At the r2SCAN level, tetragonal Th4N4I3Br (space group I4mm, tetragonal) shows a mean electron mass of 0.84 electron masses. According to PBEsol, orthorhombic MgZn3STe3 (space group Amm2, orthorhombic) has a mean electron mass of 0.10 electron masses. At the r2SCAN+SOC level, trigonal Mg3Be3Se4Te2 (space group P3m1, trigonal) shows a mean electron mass of 0.24 electron masses. At the WC level, Tl2ZrCl4IBr (space group Cm) shows a mean electron mass of 1.77 electron masses. According to r2SCAN+D3(BJ)-ATM, Ba4P2ClBr (space group P2/m) (remark: doubtful) has a mean electron mass of 0.47 electron masses. According to GLLB-SC, Ga2TeSH2 (space group P1) has a mean electron mass of 0.35 electron masses. According to MS-PBEl, cubic perovskite barium metasilicate has a mean electron mass of 0.22 electron masses. At the r2SCAN level, orthorhombic MgCd3Se2Te2 (space group Cmm2, orthorhombic) shows a mean electron mass of 0.13 electron masses. At the r2SCAN+D3(BJ) level, tetragonal MgZn2Se3 (space group P-4m2, tetragonal) shows a mean electron mass of 0.16 electron masses. According to r2SCAN, K2MgCdAs2 (space group P-4m2) has a mean electron mass of 0.13 electron masses. According to HSE06, trigonal CdHgSSe (space group P3m1, trigonal) has a mean electron mass of 0.07 electron masses. At the HSE06 level, orthorhombic CdHg2ZnSTe3 (space group Amm2, orthorhombic) shows a mean electron mass of 0.06 electron masses.